{"formula": "CdTe (F-43m) with I on 3.12% of the Te sites (4.5×10²⁰ cm⁻³)", "case": "periodic array of neutral dopants, at the undoped r2SCAN+rVV10 lattice, no spin-orbit coupling", "xc": "LAK on r2SCAN geometries", "remark": "the same calculation in HSE06 missed its lab check", "increase in the optical gap ΔE_g,opt (undoped host, rigid bands, equal electron density) [eV]": 1.079, "m*_opt (undoped host, rigid bands, same electron concentration) [mₑ]": 0.356, "unscreened plasma energy of the undoped host in the rigid-band approximation at the same electron concentration [eV]": 1.32}
{"formula": "Zn2SnO4 (P4122), with 6.25% of Zn replaced by W (1.5 × 10^21 cm^-3)", "case": "neutral impurity under periodic boundary conditions, site surrounded by 6 O, site-symmetry group 2, cell held at the undoped r2SCAN lattice, without spin-orbit coupling", "xc": "LAK on r2SCAN geometries", "remark": "the same calculation in HSE06 missed its lab check", "increase in the optical gap ΔE_g,opt (undoped host, rigid bands, equal electron density) [eV]": 1.357, "m*_opt (undoped host, rigid bands, same electron concentration) [mₑ]": 0.466, "unscreened plasma energy of the undoped host in the rigid-band approximation at the same electron concentration [eV]": 2.14}
{"formula": "bulk GaSb (F-43m) in which Si substitutes for 6.25% of the Sb (N_Si = 1.1×10²¹ cm⁻³)", "case": "periodic dopant array, charge state q = 0, cell fixed to the undoped r2SCAN+rVV10 lattice, no SOC", "xc": "LAK on r2SCAN geometries", "remark": "the same calculation in HSE06 missed its lab check", "Burstein–Moss shift of the undoped host at the same hole concentration in the rigid-band approximation [eV]": 0.706, "plasma effective mass of holes (undoped host, rigid bands, same carrier density) [mₑ]": 0.354, "unscreened plasma energy of the undoped host in the rigid-band approximation at the same hole concentration [eV]": 2.07}
{"formula": "γ-InSe:Cl (R3m) with 2% of Se replaced by Cl (3.4 × 10^20 cm^-3)", "case": "bulk layered structure, periodic neutral dopants, site beside 3 In in the upper half of the layer (along z), host r2SCAN+rVV10 lattice, SOC off", "xc": "r2SCAN on r2SCAN+rVV10 geometries", "remark": "the same calculation in HSE06 missed its lab check; the sampled k-points may miss some valleys", "optical band gap widening (undoped host, same electron concentration, jellium background) [eV]": 0.826, "optical effective mass of the undoped host with the same number of electrons added in a jellium background [mₑ]": 0.314, "unscreened plasma frequency of the undoped host with the same number of electrons in a jellium background [eV]": 1.22}
{"formula": "GaAlAs2 (P-4m2) with Si on 6.25% of the Al sites (6.8×10²⁰ cm⁻³)", "case": "ordered alloy, periodic array of neutral dopants, at the undoped r2SCAN lattice, no spin-orbit coupling", "xc": "r²SCAN", "remark": "the same calculation in HSE06 missed its lab check", "increase in the optical gap ΔE_g,opt (undoped host, rigid bands, equal electron density) [eV]": 0.374, "m*_opt (undoped host, rigid bands, same electron concentration) [mₑ]": 0.329, "unscreened plasma energy of the undoped host in the rigid-band approximation at the same electron concentration [eV]": 1.69}
{"formula": "Te-site-doped CdTe (F-43m) with 4.5×10²⁰ Br atoms per cm³ (3.12% of that sublattice)", "case": "periodic dopant array, charge state q = 0, cell fixed to the undoped r2SCAN+rVV10 lattice, no SOC", "xc": "TASK on r2SCAN geometries", "remark": "the same calculation in HSE06 missed its lab check; the sampled k-points may miss some valleys", "optical band gap widening (undoped host, same electron concentration, jellium background) [eV]": 0.965, "optical effective mass of the undoped host with the same number of electrons added in a jellium background [mₑ]": 0.394, "unscreened plasma frequency of the undoped host with the same number of electrons in a jellium background [eV]": 1.26}
{"formula": "Cd-site-doped CdTe (F-43m) with 4.5×10²⁰ Na atoms per cm³ (3.12% of that sublattice)", "case": "periodic dopant array, charge state q = 0, cell fixed to the undoped r2SCAN+rVV10 lattice, no SOC", "xc": "r²SCAN", "remark": "the same calculation in HSE06 missed its lab check", "energy upshift ΔE of the fundamental absorption edge [eV]": 0.289, "hole effective mass from the plasma frequency [mₑ]": 0.651, "unscreened plasma frequency [eV]": 0.978}
{"formula": "In2O3 in the Ia-3 structure with 3.12% substitution of In by P (9.5×10²⁰ cm⁻³)", "case": "neutral impurity under periodic boundary conditions, site surrounded by 6 O, site-symmetry group 2, cell held at the undoped r2SCAN lattice, without spin-orbit coupling", "xc": "HSE06 on r2SCAN geometries", "remark": "this method missed its lab check", "increase in the optical gap ΔE_g,opt (undoped host, rigid bands, equal electron density) [eV]": 1.735, "m*_opt (undoped host, rigid bands, same electron concentration) [mₑ]": 0.440, "unscreened plasma energy of the undoped host in the rigid-band approximation at the same electron concentration [eV]": 2.45}
{"formula": "bulk ZnSe (F-43m) in which Na substitutes for 6.25% of the Zn (N_Na = 1.4×10²¹ cm⁻³)", "case": "neutral dopants in a periodic supercell, undoped r2SCAN lattice parameters, without SOC", "xc": "LAK on r2SCAN geometries", "remark": "the same calculation in HSE06 missed its lab check", "energy upshift ΔE of the fundamental absorption edge [eV]": 0.470, "hole effective mass from the plasma frequency [mₑ]": 0.886, "unscreened plasma frequency [eV]": 1.46}
{"formula": "wurtzite CdS (P63mc) with an Ga-for-Cd substitution level of 1.39%, 2.8×10²⁰ per cm³", "case": "periodic dopant array, charge state q = 0, cell fixed to the undoped r2SCAN+rVV10 lattice, no SOC", "xc": "TASK on r2SCAN geometries", "remark": "the same calculation in HSE06 missed its lab check", "increase in the optical gap ΔE_g,opt (undoped host, rigid bands, equal electron density) [eV]": 0.664, "m*_opt (undoped host, rigid bands, same electron concentration) [mₑ]": 0.332, "unscreened plasma energy of the undoped host in the rigid-band approximation at the same electron concentration [eV]": 1.07}
{"formula": "Sb-site-doped InSb (F-43m) with 9.0×10²⁰ Te atoms per cm³ (6.25% of that sublattice)", "case": "periodic dopant array, charge state q = 0, cell fixed to the undoped r2SCAN+rVV10 lattice, no SOC", "xc": "r²SCAN", "remark": "the same calculation in HSE06 missed its lab check; the sampled k-points may miss some valleys", "optical band gap widening (undoped host, same electron concentration, jellium background) [eV]": 1.145, "optical effective mass of the undoped host with the same number of electrons added in a jellium background [mₑ]": 0.204, "unscreened plasma frequency of the undoped host with the same number of electrons in a jellium background [eV]": 2.47}
{"formula": "γ-InSe (R3m) doped with As on 6.25% of the Se sites (1.1×10²¹ cm⁻³)", "case": "layered bulk, q = 0 dopants in a periodic supercell, site adjacent to 3 In on the −z side of its layer, cell fixed at the host r2SCAN+rVV10 lattice, dopant site 3m, spin-orbit coupling not included", "xc": "r2SCAN on r2SCAN+rVV10 geometries", "remark": "the same calculation in HSE06 missed its lab check; another form is close in energy, and other methods may prefer it", "Burstein–Moss shift of the undoped host at the same hole concentration in the rigid-band approximation [eV]": 0.889, "plasma effective mass of holes (undoped host, rigid bands, same carrier density) [mₑ]": 0.668, "unscreened plasma energy of the undoped host in the rigid-band approximation at the same hole concentration [eV]": 1.48}